DFT results

| crystal | case | method | remark | result |
|---|---|---|---|---|
| a-Al2O3 with a surface OH coverage of 7.2 per nm² | reaction O-H* + HfCl4 → O-HfCl3* + HCl at a full inhibitor layer of aniline (bound by aniline + OH* → C6H6N* + H2O; 4.5 per nm²), in-plane cell area 1.11 nm², pressure of the gas 10 Pa | transition-state theory on r2SCAN+rVV10 | not checked against measurements; from a constrained structure, not a true saddle; one patch of a glass that a learned potential made; other bonds change too; the final products' energy is unknown; the slab has a lower form; with estimated vibrations | log10 of the net rate per site in s⁻¹, ignoring competing reactions (150 °C) -56.7; log10 of the net rate per site in s⁻¹, ignoring competing reactions (250 °C) -45.9; log10 of the net rate per site in s⁻¹, ignoring competing reactions (350 °C) -38.5 |
| a-SiO2 with a surface OH coverage of 4.1 per nm² | reaction O-H* + HfI4 → O-HfI3* + HI at a full inhibitor layer of (dimethylamino)trimethylsilane (bound by SiMe3(NMe2) + H* → SiC3H9* + C2H7N; 2.8 per nm²), less one molecule per cell,, in-plane cell area 1.45 nm², pressure of the gas 10 Pa | transition-state theory on r2SCAN+rVV10 | not checked against measurements; one patch of a glass that a learned potential made; the slab has a lower form; with estimated vibrations | log10 of the net rate per site in s⁻¹, ignoring competing reactions (150 °C) -0.3; log10 of the net rate per site in s⁻¹, ignoring competing reactions (250 °C) -0.5; log10 of the net rate per site in s⁻¹, ignoring competing reactions (350 °C) -0.6 |
| amorphous Si3N4, surface groups: 4.3 NH2/nm² + 4.3 NH/nm² | reaction RuO4 → RuO4* (in which the surface's Si-N bond parts) at a full inhibitor layer of acetic acid (bound by AcOH + NH2* → C2H3O2* + NH3; 4.3 per nm²), less one molecule per cell,, in-plane cell area 1.16 nm², pressure of the gas 10 Pa | transition-state theory on HSE06-D3(BJ)//r2SCAN+rVV10 | not checked against measurements; an upper limit; from a constrained structure, not a true saddle; its edge-sharing tetrahedra may be unusually reactive; one patch of a glass that a learned potential made; other bonds change too; the final products' energy is unknown; the slab has a lower form; the true top may be higher; with estimated vibrations | log10 of the net rate per site in s⁻¹, ignoring competing reactions (150 °C) -6.5; log10 of the net rate per site in s⁻¹, ignoring competing reactions (250 °C) -5.1; log10 of the net rate per site in s⁻¹, ignoring competing reactions (350 °C) -4.1 |
| clean (0001) facet of Ru | reaction HfCp(NMe2)3 → C11H22HfN3* + H* (by C-H scission; HfCp(NMe2)3 = (cyclopentadienyl)tris(dimethylamido)hafnium) at a full inhibitor layer of butylphosphonic acid (bound by BuPO3H2 → PC4H10O3* + ½ H2; 5.7 per nm²), in-plane cell area 1.57 nm², pressure of the gas 10 Pa | transition-state theory on rev-vdW-DF2//r2SCAN+rVV10 | not checked against measurements; a surface atom is drawn up, over an unknown barrier; from a constrained structure, not a true saddle; the final products' energy is unknown; the reference layer relaxed to a lower form; with estimated vibrations | log10 of the net rate per site in s⁻¹, ignoring competing reactions (150 °C) -101.6; log10 of the net rate per site in s⁻¹, ignoring competing reactions (250 °C) -83.5; log10 of the net rate per site in s⁻¹, ignoring competing reactions (350 °C) -71.2 |
| a-InGaZnO4 with a surface OH coverage of 6.9 per nm² | reaction MoO2Cl2 → MoO2Cl* + Cl*, in-plane cell area 1.16 nm², pressure of the gas 10 Pa | transition-state theory on optB88-vdW//r2SCAN+rVV10 | r2SCAN+rVV10 missed its lab check on sticking probabilities; no saddle was found; one patch of a glass that a learned potential made; the adsorbed molecule has a nearly broken bond; the product can fall back, so it assumes a further step that takes 1 s; the slab has a lower form | log10 of the net rate per site in s⁻¹, ignoring competing reactions (150 °C) 4.3; log10 of the net rate per site in s⁻¹, ignoring competing reactions (250 °C) 4.2; log10 of the net rate per site in s⁻¹, ignoring competing reactions (350 °C) 3.8; log10 of the net rate per site in s⁻¹, ignoring competing reactions (450 °C) 1.6 |
| clean (110) facet of W | reaction hexyne → C6H9* + H* (by C-H scission; hexyne = 3-hexyne), in-plane cell area 1.13 nm², pressure of the gas 10 Pa | transition-state theory on r2SCAN+rVV10 | this method missed its lab check on sticking probabilities; assumes that the H is carried off | log10 of the net rate per site in s⁻¹, ignoring competing reactions (150 °C) 4.5; log10 of the net rate per site in s⁻¹, ignoring competing reactions (250 °C) 4.4; log10 of the net rate per site in s⁻¹, ignoring competing reactions (350 °C) 4.4; log10 of the net rate per site in s⁻¹, ignoring competing reactions (450 °C) 4.3 |
| clean (111) facet of Cu | reaction Hf(NMe2)4 → C8H23HfN4* + H* (by C-H scission; Hf(NMe2)4 = tetrakis(dimethylamido)hafnium) at a full inhibitor layer of 1,3-dimethylimidazol-2-ylidene (bound by IMe → C5H7N2* + ½ H2; 3.4 per nm²), in-plane cell area 1.48 nm², pressure of the gas 10 Pa | transition-state theory on r2SCAN+rVV10 | not checked against measurements; a product has no bond to the surface, and might desorb; assumes that the H is carried off; its electronic state is in doubt; the inhibitors move aside, over an unknown barrier; with estimated vibrations | log10 of the net rate per site in s⁻¹, ignoring competing reactions (150 °C) -18.7; log10 of the net rate per site in s⁻¹, ignoring competing reactions (250 °C) -16.1; log10 of the net rate per site in s⁻¹, ignoring competing reactions (350 °C) -14.4 |
| clean (110) facet of Mo | reaction SiH3(NiPr2) → SiH2(NiPr2)* + H* (SiH3(NiPr2) = (diisopropylamino)silane), in-plane cell area 1.12 nm², pressure of the gas 10 Pa | transition-state theory on optB88-vdW//r2SCAN+rVV10 | r2SCAN+rVV10 missed its lab check on sticking probabilities; an upper limit; no saddle was found | log10 of the net rate per site in s⁻¹, ignoring competing reactions (150 °C) 4.3; log10 of the net rate per site in s⁻¹, ignoring competing reactions (250 °C) 4.3; log10 of the net rate per site in s⁻¹, ignoring competing reactions (350 °C) 4.3; log10 of the net rate per site in s⁻¹, ignoring competing reactions (450 °C) 4.2 |
| amorphous TiO2 with 4.1 OH per nm² | reaction O-H* + MoCl5 → O-MoCl4* + HCl at a full inhibitor layer of aniline (bound by aniline + OH* → C6H6N* + H2O; 2.7 per nm²), 1.46 nm² cell, gas at 10 Pa | transition-state theory on rev-vdW-DF2//r2SCAN+rVV10 | not checked against measurements; from a constrained structure, not a true saddle; its electronic state is in doubt; one patch of a glass that a learned potential made; the products lie above the transition state; with estimated vibrations | log10 of the net rate per site in s⁻¹, ignoring competing reactions (250 °C) -0.8; log10 of the net rate per site in s⁻¹, ignoring competing reactions (400 °C) -1.0; log10 of the net rate per site in s⁻¹, ignoring competing reactions (550 °C) -1.1 |
| clean (0001) facet of Co | reaction Ta(NMe2)5 → Ta(NMe2)4* + NMe2* (Ta(NMe2)5 = pentakis(dimethylamido)tantalum), in-plane cell area 0.84 nm², pressure of the gas 10 Pa | transition-state theory on optB88-vdW//r2SCAN+rVV10 | r2SCAN+rVV10 missed its lab check on sticking probabilities; crowded by its periodic images; the product can fall back, so it assumes a further step that takes 1 s; with estimated vibrations | log10 of the net rate per site in s⁻¹, ignoring competing reactions (150 °C) -3.7; log10 of the net rate per site in s⁻¹, ignoring competing reactions (250 °C) -4.0; log10 of the net rate per site in s⁻¹, ignoring competing reactions (350 °C) -5.9; log10 of the net rate per site in s⁻¹, ignoring competing reactions (450 °C) -7.3 |
| a-Ta2O5 with a surface OH coverage of 4.7 per nm² | reaction [C4H9S]* + HfCl4 → Cl* + [C4H9S]HfCl3* at a full inhibitor layer of butanethiol (bound by BuSH + OH* → C4H9S* + H2O; 3.1 per nm²), less one molecule per cell,, in-plane cell area 1.27 nm², pressure of the gas 10 Pa | transition-state theory on r2SCAN+rVV10 | not checked against measurements; an unconfirmed saddle; one patch of a glass that a learned potential made; the product can fall back, so it assumes a further step that takes 1 s; the slab has a lower form; with estimated vibrations | log10 of the net rate per site in s⁻¹, ignoring competing reactions (150 °C) -0.4; log10 of the net rate per site in s⁻¹, ignoring competing reactions (250 °C) -0.3; log10 of the net rate per site in s⁻¹, ignoring competing reactions (350 °C) -0.3 |
| a-HfO2 with a surface OH coverage of 6.7 per nm² | reaction O-H* + Hf(NMe2)4 → O-Hf(NMe2)3* + HNMe2 (Hf(NMe2)4 = tetrakis(dimethylamido)hafnium) at a full inhibitor layer of butylphosphonic acid (bound by BuPO3H2 + OH* → PC4H10O3* + H2O; 3.3 per nm²), less one molecule per cell,, in-plane cell area 1.19 nm², pressure of the gas 10 Pa | transition-state theory on ωB97M-V//r2SCAN+rVV10 | not checked against measurements; one patch of a glass that a learned potential made; other bonds change too; with estimated vibrations | log10 of the net rate per site in s⁻¹, ignoring competing reactions (150 °C) 4.1; log10 of the net rate per site in s⁻¹, ignoring competing reactions (250 °C) 3.5; log10 of the net rate per site in s⁻¹, ignoring competing reactions (350 °C) 2.0 |
| pristine TiN(100) | reaction SiMe2(NMe2)2 → SiMe2(NMe2)* + NMe2* (SiMe2(NMe2)2 = bis(dimethylamino)dimethylsilane), in-plane cell area 1.16 nm², pressure of the gas 10 Pa | transition-state theory on r2SCAN+rVV10 | this method missed its lab check on sticking probabilities; the product can fall back, so it assumes a further step that takes 1 s | log10 of the net rate per site in s⁻¹, ignoring competing reactions (150 °C) -0.9; log10 of the net rate per site in s⁻¹, ignoring competing reactions (250 °C) -1.8; log10 of the net rate per site in s⁻¹, ignoring competing reactions (350 °C) -3.6; log10 of the net rate per site in s⁻¹, ignoring competing reactions (450 °C) -5.2 |
| silicon (100) surface, 2×1 dimer reconstruction, with one hydrogen atom on each dimer atom | reaction Si3H8 → SiH(SiH3)2* + H* (opening one of the surface's Si-Si bonds), in-plane cell area 1.18 nm², pressure of the gas 10 Pa | transition-state theory on rev-vdW-DF2//r2SCAN+rVV10 | this method missed its lab check on sticking probabilities; with estimated vibrations | log10 of the net rate per site in s⁻¹, ignoring competing reactions (150 °C) -20.6; log10 of the net rate per site in s⁻¹, ignoring competing reactions (250 °C) -16.6; log10 of the net rate per site in s⁻¹, ignoring competing reactions (350 °C) -13.8; log10 of the net rate per site in s⁻¹, ignoring competing reactions (450 °C) -11.8 |
| amorphous WO3 with 4.1 OH/nm² (model of the native oxide on W) | reaction HfCp(OMe)3 → Hf(C5H5)(OMe)2* + OMe* (HfCp(OMe)3 = (cyclopentadienyl)trimethoxohafnium), in-plane cell area 1.46 nm², pressure of the gas 10 Pa | transition-state theory on optB88-vdW//r2SCAN+rVV10 | r2SCAN+rVV10 missed its lab check on sticking probabilities; a lower path may exist; a structure isn't fully relaxed; one patch of a glass that a learned potential made; other bonds change too; the adsorbed molecule has a nearly broken bond; the product can fall back, so it assumes a further step that takes 1 s; with estimated vibrations | log10 of the net rate per site in s⁻¹, ignoring competing reactions (150 °C) -2.9; log10 of the net rate per site in s⁻¹, ignoring competing reactions (250 °C) -3.1; log10 of the net rate per site in s⁻¹, ignoring competing reactions (350 °C) -5.6; log10 of the net rate per site in s⁻¹, ignoring competing reactions (450 °C) -7.4 |